{"compound": "reaction Ru(EtCp)(dmpd)* → Ru(dmpd)* + (EtCp)* on Ru(10-15)", "system": "dmpd: 2,4-dimethylpentadienyl", "method": "r2SCAN+rVV10//rev-vdW-DF2", "remark": "the same calculation in rev-vdW-DF2 missed its lab check; DFT didn't follow the whole path; an earlier saddle may be higher", "activation barrier from the adsorbed reactant [eV]": 0.04, "energy of the transition state relative to the gas-phase reactant [eV]": -4.66}
{"compound": "bixbyite In2O3", "space_group": "Ia-3", "system": "Fe on In's site, charge 0, spin 5/2, on the In site with 6 O at a mean 2.19 Å, about C2 symmetry, nucleus: Fe with 6 O at 2.02 to 2.16 Å, part of the defect and with the most spin", "method": "DD-PBE0 on HSE06 geometries", "remark": "transition-metal guests' couplings missed their lab check; the orbital term is left out, and may be large", "isotropic ⁵⁷Fe hyperfine coupling a [MHz]": -20.7, "axial ⁵⁷Fe hyperfine coupling b (A∥ = a + 2b) [MHz]": -0.05}
{"compound": "zinc at the Σ7 (321)[-111] symmetric tilt grain boundary in body-centered cubic molybdenum", "system": "0.93 nm² per solute atom", "method": "RPBE", "remark": "the same calculation in r2SCAN missed its lab check", "segregation energy from a substitutional site in bulk Mo (negative if bound) (most stable site) [eV]": -0.56}
{"compound": "InGaZnO4 (amorphous, quench rate = 3 K/ps)", "system": "In atom (neighbours O at 2.01, 2.02, 2.13, 2.30 and 2.46 Å; nearest metal Zn at 3.18 Å; 3.83 Å from the defect) at interstitial H (charge +1; as a hydroxyl; nearest metals Ga at 2.3 Å, Ga at 2.7 Å, In at 2.8 Å, Zn at 2.9 Å and In at 3.0 Å)", "method": "r2SCAN ΔSCF", "remark": "not checked against measurements; a learned potential made the glass; includes a lasting rearrangement of the glass; without the cell's charged background, about 0.2 eV higher per unit of positive charge", "core-level In 3d binding-energy shift (relative to its element's mean in the defect-free film) [eV]": 0.02}
{"compound": "the gas-phase dissociative ionization e⁻ + Si(tBu)F2 → SiF2⁺ + tBu + 2 e⁻", "method": "r2SCAN-D4//ωB97X-D3(BJ)", "remark": "not checked against measurements", "thermochemical threshold energy at 0 K [eV]": 11.91}
{"compound": "one gold atom on an unsupported 1H-phase MoS2 monolayer with one sulfur vacancy on the upper side", "method": "RPBE on r2SCAN+rVV10 geometries", "remark": "not checked against measurements", "barrier to pass through the sheet from where it lands (from above) [eV]": 6.13, "barrier to pass through the sheet from where it lands (from below) [eV]": 4.53}
{"compound": "amorphous Al2O3 with 7.2 OH groups/nm²", "system": "Si atom (bonded to 2 H and I, and to O of the surface) of intact adsorbed SiH2I2, coverage 0.90 × 10¹⁴ cm⁻²", "method": "r2SCAN ΔSCF on r2SCAN+rVV10 geometries", "remark": "not checked against measurements; one small patch, and a learned potential made the glass; the surface is metastable, as it has a lower form; partly dissociated, with a bond stretched by over 18%; a bond of the surface opens", "core-level Si 2p3/2 binding-energy shift (relative to Si bonded to 2 H and 2 I in gaseous SiH2I2) [eV]": -0.85, "initial-state part of the Si 2p3/2 shift (relative to Si bonded to 2 H and 2 I in gaseous SiH2I2) [eV]": -0.09, "final-state (screening) part of the Si 2p3/2 shift (relative to Si bonded to 2 H and 2 I in gaseous SiH2I2) [eV]": -0.76}
{"compound": "hydrogenated amorphous silicon carbonitride (SiCN:H) with 39% H (modelled as Si36N22C28H54)", "system": "reaction Si-H + HCl → Si-Cl + H2 of one molecule with one Si-H bond, at one 1.49 Å bond picked for a low transition state, with the attacked Si bonded to 1 H, 1 N and 2 C, and the leaving H to 1 Si", "method": "r2SCAN on r2SCAN+rVV10 geometries", "remark": "the same calculation in r2SCAN+rVV10 missed its lab check on reaction energies; the glass is a bond-switching model", "reaction energy (from the free gas and the empty glass, with the by-product removed to the gas, negative if favourable) [eV]": -1.00}
{"compound": "hafnon (hafnium(IV) silicate)", "system": "O vacancy (V_{O}), total magnetic moment 1 μB for q = -1 and 0 μB for q = -2", "method": "HISS", "remark": "one charge is never the lowest (negative U); the spin is unsure", "mass-weighted displacement ΔQ between the charge states (-1/-2) [amu^½ Å]": 3.42, "largest displacement of an atom between the charge states (-1/-2) [Å]": 0.23}
{"compound": "wurtzite GaN co-doped with Mg (8.33% of cation sites) and Nb (4.17% of cation sites)", "system": "no applied stress, one SQS realization with cell contents Ga42Mg4Nb2N48, uniformly poled (one domain)", "method": "DFT (PBEsol)", "remark": "not checked against measurements", "piezoelectric constant e33 [C/m²]": 0.90, "piezoelectric constant e31 [C/m²]": -0.42, "piezoelectric constant e15 [C/m²]": -0.28, "piezoelectric constant e31,f of a clamped film [C/m²]": -0.69}
{"compound": "diffusion of the N vacancy along the (11-21) twin boundary in WC-type TaN", "method": "DFT (PBEsol)", "remark": "not checked against measurements", "migration barrier (along [1-100]) [eV]": 3.03, "migration barrier (along [11-2-6]) [eV]": 3.70, "migration barrier in the easiest direction minus the bulk's [eV]": -0.87, "migration barrier in the easiest direction minus the bulk's, plus the segregation energy [eV]": -2.40}
{"compound": "polar orthorhombic (space group No. 29) Hf0.5Zr0.5O2 co-substituted with La (12.5% of cation sites) and Si (6.25% of cation sites) plus compensating O-site vacancies (3.12% of O sites)", "system": "fully relaxed, one Hf13Zr13La4Si2O62 special quasirandom structure (SQS), single-domain, x_1 along the long axis and x_3 along P, with P referenced to fluorite", "method": "r2SCAN meta-GGA", "remark": "not checked against measurements; the polar phase is strongly distorted", "piezoelectric constant d31 [pm/V]": -3.8, "piezoelectric constant d32 [pm/V]": -3.1, "piezoelectric constant d15 [pm/V]": -2.7, "piezoelectric constant d24 [pm/V]": 8.5}
{"compound": "(010)-oriented monoclinic ZrO2 between two (001)-oriented TiN electrodes with O added at an areal density of 5.5 nm⁻²", "system": "O atom (bonded to 1 Al at 2.00 Å and 5 Ti at 2.23 to 2.38 Å; bonded to the added Al; in the electrode's outer plane) at Al on N's site (2.0 Å into the monoclinic ZrO2(010) from the electrode's outer plane) in a stack", "method": "LAK ΔSCF on r2SCAN geometries", "remark": "atoms' shifts narrowly missed their lab check; one small model of the interface; includes a wider rearrangement of the stack; atoms move off their sites", "core-level O 1s binding-energy shift (relative to the same atom without the defect) [eV]": 1.13}
{"compound": "bare AlN(10-10)", "system": "band of the rock of CH3 bonded to Si (the highest in wavenumber of 3 such; one mode per cell) at the reacting site after the step SiMe3(NMe2) → SiMe3* + NMe2*, 0.9 nm² supercell", "method": "DFT (PBEsol)", "remark": "the product may have lower forms", "harmonic wavenumber [cm-1]": 843}
{"compound": "Ir(111) surface with a 1/4 ML (2×2) oxygen overlayer in fcc hollow sites", "system": "O atom (in C3H5O; bonded to C, and to Ir of the surface) of reacted EtCOOH (split into C3H5O (on Ir and O) and OH (on Ir)), coverage 0.98 × 10¹⁴ cm⁻²", "method": "RPBE ΔSCF on r2SCAN+rVV10 geometries", "remark": "its lab check passed, but had no case like this; other products may be lower", "core-level O 1s binding energy (from the Fermi level, calibrated to one measured line) [eV]": 531.13}
{"compound": "gas-phase reaction HfCl3(acac) → HfCl2(acac) + Cl", "system": "acac: acetylacetonato", "method": "r2SCAN-D4//PBE0-D3(BJ)", "remark": "not checked against measurements", "bond dissociation enthalpy at 298 K [kJ/mol]": 411.4}
{"compound": "fivefold site of ScF3(100)", "system": "reaction Sc* + 3 F* + Hacac(g) → Sc vacancy + ScF2(acac)(g) + HF(g) at a top Sc atom (originally bonded to 5 F), surface unit cell of 1.62 nm²", "method": "r2SCAN+rVV10", "remark": "this method missed its lab check on which materials etch; the vacancy's form may be peculiar to r2SCAN+rVV10", "overall reaction energy per atom removed [eV]": 4.51}
{"compound": "a free-standing (011) film of 8 cation layers cut from polar orthorhombic (Pca21) ZrO2", "system": "polar axis c, with 2 × (OH⁻ added on the positive face and H⁺ added on the negative face) per 38 Å² cell", "method": "LDA on r2SCAN+rVV10 geometries", "remark": "not checked against measurements; includes the effect of the field from its faces' net charge", "excess energy per surface area (mean of both faces, relative to the crystal and free H2O at 0 K) [J/m²]": 0.922, "energy relative to the bulk monoclinic (P21/c) phase and free H2O at 0 K [meV per cation]": 312.3}
{"compound": "amorphous GaZnO_x (Ga/Zn = 1/5)", "system": "H atom (neighbours Zn at 1.72 Å (which has 3 O); nearest O at 2.41 and 2.43 Å) with the most spin in its sphere at an O vacancy holding two H (charge +1; as two H on metals; the missing O was bonded to 2 Ga and 1 Zn; nearest metals Ga at 1.7 Å, Zn at 1.8 Å, Ga at 2.9 Å, Zn at 3.5 Å and Zn at 3.5 Å)", "method": "HSE06 on r2SCAN geometries", "remark": "a learned potential made the glass; this form is never the stable one in HSE06", "net s spin on the atom (in its PAW sphere) [electrons]": 0.249}
{"compound": "gaseous RuH2(CO)3", "system": "name: tricarbonyldihydridoruthenium", "method": "B2GP-PLYP-D3(BJ)//ωB97X-D3(BJ)", "remark": "not checked against measurements", "vertical ionization energy [eV]": 9.51, "adiabatic ionization energy (the cation is rearranged) [eV]": 7.98, "vertical electron affinity [eV]": 1.43, "adiabatic electron affinity [eV]": 1.77, "anion vertical detachment energy [eV]": 1.95}
{"compound": "gaseous AsEt2", "system": "name: diethylarsenic", "method": "binary-encounter-Bethe (BEB) theory on Hartree-Fock orbitals with an ωB97M-V threshold", "remark": "not checked against measurements", "total electron-impact ionization cross section at 50 eV [Å²]": 14.8, "total electron-impact ionization cross section at 70 eV [Å²]": 15.3, "total electron-impact ionization cross section at 100 eV [Å²]": 14.6, "total electron-impact ionization cross section at 200 eV [Å²]": 11.2, "total electron-impact ionization cross section at 500 eV [Å²]": 6.43, "total electron-impact ionization cross section at 1000 eV [Å²]": 3.86}
{"compound": "gaseous ZrClBr2", "system": "name: dibromochlorozirconium", "method": "ωB97X-D3(BJ)", "Zr-Cl distance [Å]": 2.326, "Zr-Br distance (center to ligand) [Å]": 2.472, "Br-Zr-Br angle [degrees]": 120, "Br-Zr-Cl angle [degrees]": 120}
{"compound": "wurtzite Al0.75Sc0.25N in which Mg replaces 18.8% of the cations and 6.25% of the N sites are left vacant for charge compensation", "system": "no applied stress, one SQS realization with cell contents Al27Sc12Mg9N45", "method": "r2SCAN+rVV10", "remark": "this method missed its lab check", "electromechanical coupling kt² [%]": 54.0}
{"compound": "gaseous MoBr3", "method": "ωB97X-D3(BJ)", "dipole moment [D]": 0.01}
{"compound": "F⁻ formation from gaseous ZnFI by electron-induced ion-pair dissociation, leaving ZnI⁺", "method": "CCSD(T)//ωB97X-D3(BJ)", "remark": "not checked against measurements", "thermochemical threshold energy at 0 K [eV]": 10.11}
{"compound": "surface-bound SiFI on silicon-terminated NbSi2(10-12)", "method": "r2SCAN+rVV10//rev-vdW-DF2", "remark": "the same calculation in rev-vdW-DF2 missed its lab check; some starts fell apart, so it may be short-lived", "formation energy (against HF(g), SiH4(g), HI(g) and H2(g)) [eV]": -2.68}
{"compound": "second intermediate in the aqueous cleavage of the Sn-O bond of Sn(CH3)(OH)2-OSn(OH)2CH3 (a cluster model of a tin-oxo resist) by HF2⁻", "system": "3 further explicit waters, etchant at 1 mol/L, a path on which the metal first binds the new group; at this point: with the bond whole and a new group other than water on the metal", "method": "ωB97M-V/SMD//B3LYP-D4", "Sn-O Wiberg bond order (bond to the leaving group)": 0.69, "intrinsic atomic orbital charge on the central Sn [e]": 1.89, "intrinsic atomic orbital charge on the leaving O [e]": -1.04}
{"compound": "Si–O bond cleavage in Si(OH)F2-OSiH3 (a cluster model of SiO2) by HF2⁻ in aqueous solution", "system": "no further explicit waters, etchant at 1 mol/L, associative path", "method": "DLPNO-CCSD(T)/CBS//B3LYP-D4 plus ωB97M-V/SMD solvation", "remark": "this method missed its lab check; the change with temperature is unreliable; with so few waters the separated reactants lie too high, so the etchant seems too reactive", "log10 of the Eyring rate per bond in s⁻¹ (80 °C, 1 mol/L of etchant)": 5.4}
{"compound": "electron-attachment-induced cleavage of vapor-phase B(SiH3)Cl2 into neutral B(SiH3)Cl and the atomic chlorine anion", "method": "CCSD(T)//ωB97X-D3(BJ)", "remark": "not checked against measurements", "thermochemical threshold energy at 0 K [eV]": 1.50}
{"compound": "amorphous Ga-Zn oxide (Ga:Zn = 5:1)", "system": "O atom (bonded to 3 Ga; 3.70 Å from the defect) at an O vacancy holding two H (charge 0; as two H on metals; the missing O was bonded to 2 Ga and 2 Zn; nearest metals Zn at 1.8 Å, Ga at 2.0 Å, Ga at 2.1 Å, Zn at 2.3 Å and Ga at 3.3 Å)", "method": "r2SCAN meta-GGA", "remark": "not checked against measurements; a learned potential made the glass; with the core hole its sign may differ", "initial-state O 1s binding-energy shift (relative to its element's mean in the defect-free film) [eV]": -0.31, "initial-state O 1s binding-energy shift (relative to the same atom without the defect) [eV]": -0.07}
{"compound": "reaction Zn(iPr-amd)(C2H5)* → Zn(C2H5)* + iPr-amd* on Cu(111)", "system": "iPr-amd: N,N'-diisopropylacetamidinate", "method": "RPBE//rev-vdW-DF2", "remark": "the reactant is unbound in this method, so this means little; the top lies below the separated reactants or products", "activation barrier from the adsorbed reactant [eV]": -0.17}
{"compound": "YAG (yttrium aluminium garnet)", "system": "Ru substituting for Y (Ru_{Y})", "method": "HSE06 hybrid DFT", "remark": "less sure for a partly filled d or f shell; a charge may not be stable; the carriers may be the host's own; the host's gap may be too narrow", "transition level above valence band (-2/-3) [eV]": 6.09, "transition level below conduction band (-2/-3) [eV]": 0.21}